DFT results

DFT-LDA gives the (11-20) surface of trigonal CoRaO6At (P312) (d_slab = 10.4 Å) an ionization potential of 5.4 eV.
r²SCAN gives the (010) surface of monoclinic PdPtTe2Se2 (Pc) (d_slab = 6.5 Å) an ionization potential of 5.2 eV.
GGA-PBEsol predicts that the (100) surface of orthorhombic MoYN3 (Ama2) (d_slab = 11.2 Å) has an ionization potential of 4.5 eV.
HSE06+D3(BJ) gives a 2D sheet of monoclinic Sn2HfS4Se2 (C2/m) (1L) an ionization potential of 6.6 eV.
r²SCAN gives the (001) surface of KGeTe3 (P-1) (13.0 Å film) an ionization potential of 3.9 eV.
r²SCAN gives the (010) surface of Y2Se3 (C2/c) (6.0 Å film) an ionization potential of 5.5 eV.
GGA-PBEsol gives the (010) surface of monoclinic SnY4Te4 (C2/m) (d_slab = 4.3 Å) an ionization potential of 4.5 eV.
HISS gives the (010) surface of ZnWO4 (P21/c) (9.3 Å film) an ionization potential of 9.4 eV.
HSE predicts that the (11-20) surface of trigonal CrCdTlCl6 (P312) (d_slab = 6.5 Å) has an ionization potential of 8.0 eV.
GGA-PBEsol gives Te substituting for Se (site 1 of 2) in a sheet of Sb2Se3 (1 in 18) (remark: doubtful: the result may have an error that comes from the set-up or the analysis) an ionization potential of 5.0 eV.
r²SCAN gives the (11-20) surface of Li6AsSb (P-6m2) (9.0 Å film) an ionization potential of 4.1 eV.
HSE12 predicts that the (11-20) surface of rhombohedral BiKSTe (R3m) (d_slab = 4.3 Å) has an ionization potential of 5.1 eV.
r²SCAN gives the (110) surface of cubic MnRbFrF6 (F-43m) (d_slab = 9.4 Å) an ionization potential of 7.7 eV.
HSE gives the (11-20) surface of hexagonal AuKCl2 (P6_3/mmc) (d_slab = 5.0 Å) an ionization potential of 7.0 eV.
r²SCAN gives the (11-20) surface of rhombohedral AgBr3 (R-3m) (d_slab = 12.5 Å) an ionization potential of 6.3 eV.
r²SCAN predicts that the (101) surface of tetragonal K3OBr (P4/mbm) (d_slab = 10.6 Å) has an ionization potential of 1.6 eV.
GGA-PBEsol gives a neutral S vacancy (site 2 of 4) in a sheet of Hf3PtS8 (36-atom cell) an ionization potential of 5.8 eV.
DFT-LDA predicts that the (001) surface of Bi3GaO6 (P21/c) (8.1 Å film) has an ionization potential of 5.4 eV.
DFT-LDA predicts that the (11-20) surface of NiAs-type MgSe (d_slab = 11.5 Å) has an ionization potential of 6.0 eV.
vdW-DF-C09 gives the (001) surface of orthorhombic InCa3N3 (Cmcm) (d_slab = 10.0 Å) an ionization potential of 3.2 eV.
GGA-PBEsol predicts that the (010) surface of Cs2Tl3Cl5 (C2/m) (9.1 Å film) has an ionization potential of 5.0 eV.
r²SCAN gives the (11-20) surface of rhombohedral Hg3MgS3Se (R3m) (d_slab = 4.2 Å) an ionization potential of 5.9 eV.
HSEsol gives a sheet of ZrTiSe4 an ionization potential of 5.8 eV.
sX-LDA predicts that the (110) surface of NaCl-type BaPo (d_slab = 7.5 Å) has an ionization potential of 3.8 eV.